formula  system  functional  remark  result
tetragonal P42/nmc ZrO₂ with Sc substituting 6.25% of the cation sites and charge-compensating vacancies on 1.56% of the O sites  lattice-matched to the polar phase's (111) plane under 0% biaxial strain, own minimum-energy orientation, cation disorder from a single Zr₃₀Sc₂O₆₃ SQS  r²SCAN+rVV10  -  effective coordination number around Sc 6.0; average bond distance of Sc to its bonded neighbors 2.139 Å; effective coordination number around Zr 6.7; average bond distance of Zr to its bonded neighbors 2.157 Å; effective coordination number around O 3.4; average bond distance of O to its bonded neighbors 2.156 Å
tetragonal (P42/nmc) HfO₂:Sc,F with Sc at a cation-site fraction of 12.5% and F at an anion-site fraction of 6.25%  relaxed lattice parameters and positions (zero stress), one Hf₂₈Sc₄O₆₀F₄ SQS, no configurational averaging  r²SCAN+rVV10  the tetragonal cell is distorted, and is tetragonal only on average  effective coordination number around Sc 6.6; average bond distance of Sc to its bonded neighbors 2.132 Å; effective coordination number around Hf 6.7; average bond distance of Hf to its bonded neighbors 2.136 Å; effective coordination number around O 3.4; average bond distance of O to its bonded neighbors 2.133 Å
TiO₂ (anatase, 12 f.u.) with 2 of the Ti sites occupied by Sc and 1 of the O sites vacant  lowest-energy config. found, stress σ = 0, s.g. P1  r²SCAN+rVV10  not checked against measurements  effective number of nearest neighbors around Sc 5.9; maximum Sc displacement from the ideal position 0.15 Å; maximum O displacement from the ideal position 0.71 Å
zinc blende Al₀.₆₇Sc₀.₃₃N doped with Ti on 18.8% of cation sites, charge-compensated by cation vacancies on 6.25% of cation sites  relaxed lattice parameters and positions (zero stress), one Al₂₀Sc₁₆Ti₉N₄₈ SQS, no configurational averaging  r²SCAN+rVV10  -  effective coordination number around Sc 3.8; average bond distance of Sc to its bonded neighbors 2.088 Å; effective coordination number around Al 3.9; average bond distance of Al to its bonded neighbors 1.905 Å; effective coordination number around Ti 3.9; average bond distance of Ti to its bonded neighbors 1.911 Å
polar o-ZrO₂ co-doped with cation-site Sc (3.12%) and anion-site Cl (1.56%)  relaxed lattice parameters and positions (zero stress), one Zr₃₁ScO₆₃Cl SQS, no configurational averaging  r²SCAN+rVV10  -  effective coordination number around Sc 6.1; average bond distance of Sc to its bonded neighbors 2.138 Å; effective coordination number around Zr 6.7; average bond distance of Zr to its bonded neighbors 2.149 Å; effective coordination number around O 3.4; average bond distance of O to its bonded neighbors 2.146 Å
tetragonal P42/nmc HfO₂ with Sc substituting 6.25% of the cation sites and charge-compensating vacancies on 1.56% of the O sites  lattice-matched to the polar phase's (111) plane under +3% biaxial strain, own minimum-energy orientation, cation disorder from a single Hf₃₀Sc₂O₆₃ SQS  r²SCAN+rVV10  the tetragonal cell is distorted, and is tetragonal only on average  effective coordination number around Sc 5.6; average bond distance of Sc to its bonded neighbors 2.122 Å; effective coordination number around Hf 6.5; average bond distance of Hf to its bonded neighbors 2.130 Å; effective coordination number around O 3.3; average bond distance of O to its bonded neighbors 2.131 Å
rutile TiO₂ codoped with 4 Sc_Ti and 4 Sb_Ti per 8 f.u.  lowest arrangement found, stress-free, space group Cmmm  r²SCAN+rVV10  not checked against measurements  effective number of nearest neighbors around Sc 5.9; maximum Sc displacement from the ideal position 0.00 Å; maximum O displacement from the ideal position 0.06 Å
Hf₀.₅Zr₀.₅O₂ (polar orthorhombic, Pca2_1) co-doped with Al on 3.12% and Sc on 3.12% of cation sites, with charge-compensating vacancies on 1.56% of the O sublattice  relaxed lattice parameters and positions (zero stress), one Hf₁₅Zr₁₅AlScO₆₃ SQS, no configurational averaging  r²SCAN+rVV10  -  effective coordination number around Sc 6.8; average bond distance of Sc to its bonded neighbors 2.163 Å; effective coordination number around O 3.3; average bond distance of O to its bonded neighbors 2.122 Å
tetragonal P42/nmc Hf₀.₅Zr₀.₅O₂ with Sc substituting 12.5% of the cation sites and charge-compensating vacancies on 3.12% of the O sites  lattice-matched to the polar phase's (111) plane under +2% biaxial strain, own minimum-energy orientation, cation disorder from a single Hf₁₄Zr₁₄Sc₄O₆₂ SQS  r²SCAN+rVV10  the tetragonal cell is distorted, and is tetragonal only on average  effective coordination number around Sc 6.1; average bond distance of Sc to its bonded neighbors 2.135 Å; effective coordination number around Hf 6.7; average bond distance of Hf to its bonded neighbors 2.136 Å; effective coordination number around Zr 6.4; average bond distance of Zr to its bonded neighbors 2.144 Å
antipolar o-ZrO₂ (Pbca) with 3.12% of cation sites occupied by Sc and 3.12% by Nb  relaxed lattice parameters and positions (zero stress), one Zr₃₀ScNbO₆₄ SQS, no configurational averaging  r²SCAN+rVV10  -  effective coordination number around Sc 6.8; average bond distance of Sc to its bonded neighbors 2.170 Å; effective coordination number around Zr 6.8; average bond distance of Zr to its bonded neighbors 2.148 Å; effective coordination number around Nb 6.6; average bond distance of Nb to its bonded neighbors 2.051 Å
vacancy-compensated antipolar Pbca-Hf₀.₅Zr₀.₅O₂ (6.25 cation% Al, 6.25 cation% Sc, 3.12% of O sites vacant)  relaxed lattice parameters and positions (zero stress), one Hf₁₄Zr₁₄Al₂Sc₂O₆₂ SQS, no configurational averaging  r²SCAN+rVV10  -  effective coordination number around Sc 6.0; average bond distance of Sc to its bonded neighbors 2.142 Å; effective coordination number around O 3.3; average bond distance of O to its bonded neighbors 2.112 Å
baddeleyite-type (P21/c) HfO₂ with Sc substituting 6.25% of the cations, dopant-compensating vacancies on 1.56% of the O sites and additional uncompensated vacancies on 3.12% of the O sites  relaxed lattice parameters and positions (zero stress), one Hf₃₀Sc₂O₆₁ SQS, no configurational averaging  r²SCAN+rVV10  -  effective coordination number around Sc 6.1; average bond distance of Sc to its bonded neighbors 2.122 Å; effective coordination number around Hf 6.5; average bond distance of Hf to its bonded neighbors 2.121 Å; effective coordination number around O 3.4; average bond distance of O to its bonded neighbors 2.122 Å
(Sc, Ta)-codoped t-ZrO₂ (P42/nmc) with dopants on 3.12% and 3.12% of cation sites, respectively  relaxed lattice parameters and positions (zero stress), one Zr₃₀ScTaO₆₄ SQS, no configurational averaging  r²SCAN+rVV10  -  effective coordination number around Sc 6.5; average bond distance of Sc to its bonded neighbors 2.169 Å; effective coordination number around Zr 6.7; average bond distance of Zr to its bonded neighbors 2.154 Å; effective coordination number around Ta 4.5; average bond distance of Ta to its bonded neighbors 1.948 Å
scandium-doped wurtzite AlN (41.7% of cation sites) with dopants filling consecutive basal planes in turn  supercell of Al₂₈Sc₂₀N₄₈, σij = 0 for all components  r²SCAN+rVV10  -  effective coordination number around Sc 3.9; average bond distance of Sc to its bonded neighbors 2.046 Å; effective coordination number around Al 4.0; average bond distance of Al to its bonded neighbors 1.930 Å; effective coordination number around N 3.9; average bond distance of N to its bonded neighbors 1.971 Å
Sc-doped polar orthorhombic Hf₀.₅Zr₀.₅O₂ (Pca2₁) with Sc on 6.25% of cation sites and charge-compensating vacancies on 1.56% of O sites  lattice-matched to the polar phase's (111) plane under 0% biaxial strain, own minimum-energy orientation, cation disorder from a single Hf₁₅Zr₁₅Sc₂O₆₃ SQS  r²SCAN+rVV10  -  effective coordination number around Sc 6.2; average bond distance of Sc to its bonded neighbors 2.136 Å; effective coordination number around Hf 6.7; average bond distance of Hf to its bonded neighbors 2.130 Å; effective coordination number around Zr 6.7; average bond distance of Zr to its bonded neighbors 2.142 Å